Simulation summary

We ran DFT-r2SCAN on 2H delafossite AlAuO2 and found that its electron density-of-states effective mass is 0.73 m₀, its electron effective density of states (Nc) at 300 K is 1.6e+19 per cm³, its energy offset of the second conduction band from the first is 1.45 eV, its mh* is 0.98 m₀, its m*_DOS,h is 5.7 m₀ and its valence band effective density of states Nv at 300 K is 3.4e+20 per cm³.
When InCd2CuS4 in I-42m is calculated with DFT-r2SCAN, the electron effective mass in the ab plane is 0.13 m₀ and the c-axis electron effective mass is 0.13 m₀.
We ran DFT-r2SCAN on CuMnHf4 in P4/mmm and found that its average QTAIM atomic volume of Hf is 18.7 Å³, its average QTAIM atomic volume of Mn is 19.8 Å³ and its average QTAIM atomic volume of Cu is 18.8 Å³.
We ran DFT-r2SCAN on CuPdRh2Sc4 in R-3m and found that its number of electrons in occupied 3d states per Sc atom is 1.8, its EF-referenced center of mass of the occupied Sc 3d partial DOS is -2.43 eV, its number of electrons in occupied 4d states per Rh atom is 8.4, its EF-referenced center of mass of the occupied Rh 4d partial DOS is -2.79 eV, its number of electrons in occupied 4d states per Pd atom is 9.3 and its EF-referenced center of mass of the occupied Pd 4d partial DOS is -3.91 eV.
We ran r2SCAN+rVV10 on AlB12H12 in P-1 and found that its mh* at 13° from [101] is 4.7 m₀, its mh* at 16° from [10−1] is 11 m₀ and its hole mass 6° off the (010) normal is 46 m₀.
We ran DFT-r2SCAN on MnFe7 in Im-3m and found that its DOS at the Fermi level is 0.59 per eV per atom.
We ran r2SCAN+rVV10 on SnSr2S4 in P21/m and found that its modulus of hydrostatic compression is 35.2 GPa.
We ran r2SCAN+rVV10 on IrNiSe4 in P2/m and found that its Ni-3d N(EF) per eV per Ni atom is 0.33, its Ir-5d N(EF) per eV per Ir atom is 0.37 and its Se-4p N(EF) per eV per Se atom is 0.30.
We ran DFT-r2SCAN on MoW in Fd-3m and found that its imaginary part of the interband dielectric function at 0.5 eV is 28, its imaginary part of the interband dielectric function at 0.75 eV is 26, its imaginary part of the interband dielectric function at 1 eV is 23, its imaginary part of the interband dielectric function at 1.25 eV is 19, its imaginary part of the interband dielectric function at 1.5 eV is 21 and its imaginary part of the interband dielectric function at 2 eV is 27.
We ran r2SCAN+rVV10 on Ta3SBr4Cl3 in P3m1 and found that its number of electrons in occupied 3p states per Cl atom is 5.2 and its centroid of the occupied Cl 3p PDOS (E_VBM = 0) is -5.06 eV.
We ran r2SCAN+rVV10 on Cs3AgCa2Cl9 in P-3m1 and found that its average volume per atom is 29.7 Å³ per atom.
We ran DFT-r2SCAN on InMn2Tl2S6 in C2/m and found that its formation energy per atom is -0.71 eV per atom.
We ran DFT-HSE06 on ScK3Sb2S6 in C2/m and found that its theoretical minimum direct band gap is 2.09 eV, its theoretical SOC-corrected band gap is 2.03 eV and its theoretical direct band gap with SOC is 2.03 eV.
When KLu2F7 in Cmmm is calculated with DFT-r2SCAN, the electron density-of-states effective mass is 0.58 m₀, the electron effective density of states (Nc) at 300 K is 1.1e+19 per cm³, the energy offset of the second conduction band from the first is 1.87 eV, the mh* is 6.6 m₀, the m*_DOS,h is 15 m₀ and the valence band effective density of states Nv at 300 K is 1.5e+21 per cm³.
When La2NiTe in R-3m is calculated with r2SCAN+rVV10, the abs(CQ) for Ni is 4.49 MHz, the highest NQR transition frequency for Ni is 2.24 MHz, the main component Vzz of the EFG tensor at Te is 4.68 ×10²¹ V/m² and the EFG asymmetry parameter η at the Te site is 0.00.
When Co2NaAs3O10 in P-1 is calculated with r2SCAN+U shifted to the HSE06 gap, the refractive index n for 589 nm light polarised at 51° to the c axis is 1.81, the refractive index at 589 nm for light polarized at 38° to b is 1.83 and the refractive index n for 589 nm light polarised at 44° to the c axis is 1.85.